formula  case  functional  remark  ¹⁴N quadrupole coupling constant e²qQ/h [MHz]  net unpaired spin inside the atomic Voronoi polyhedron [electrons]
aluminum nitride  N-Zr pair (N(i)–Zr(Al)), charge -1, spin 1/2, about C1 symmetry, nucleus: N with 3 Al at 1.76 to 2.00 Å and 1 Zr at 2.05 Å, part of the defect, 2.06 Å from the atom with the most spin  r2SCAN on HSE06 geometries  this charge is never the stable one  2.00  0.393